the step Ru(p-cymene)(C6H8)* → Ru(cyclo-C(CH(CH2)(CH3))CHCHC(CH3)CHCH)(C6H8)* + H* on Ru(10-15) + 5.9 NH/nm² (1.69 nm² cell, chd: 1,3-cyclohexadiene, cymene: p-cymene) was studied in RPBE//rev-vdW-DF2 (remark: the layer rearranges into a higher form than its reference, and a lower one may exist; the search may have missed a lower arrangement of the layer; a lower path, on which other bonds change too, may exist), where its transition-state energy referenced to the vapour-phase reactant equals 3.01 eV and its ΔΔE_TS (covered − clean, each vs. gas phase) equals 4.04 eV. A Ga atom (bonded to 5 O; 2.55 Å from the defect) at interstitial H (charge +1; as a hydroxyl; nearest metals Zn at 2.5 Å, Zn at 2.5 Å, Ga at 2.5 Å, In at 2.7 Å and In at 3.2 Å) in amorphous InGaZnO_x (In/Ga/Zn molar ratio 2/1/2) was studied in HSE06 on r2SCAN geometries (remark: such values missed their lab check; a learned potential made the glass), where its NQCC C_Q for Ga-71 equals 23.7 MHz. Within DD-r2SCAN, a substitutional Zn impurity in carbon (C) (Fd-3m) (net spin 1 μB at charge -1 and 0 μB at charge -2) (remark: such values missed their lab check) is found to have an emission FWHM at 0 K for electron capture in charge state -1 of 0.24 eV and a 0 K emission peak width (FWHM) for capture of a VBM hole by the -2 charge state of 0.23 eV. Within B3LYP-D4/C-PCM, the fourth intermediate in the aqueous cleavage of the Si-N bond of Si(OSiH3)(NH2)2-NHSiH3 (a cluster model of silicon oxynitride) by HF with H3PO4 (3 further explicit waters, etchant at 1 mol/L, its parts already together, associative path; at this point: adduct) is found to have a r(Si–N_leaving) of 1.956 angstrom, an interatomic distance between Si and F in the new bond of 1.702 angstrom and a ∠(new bond, bond to LG) of 91 °.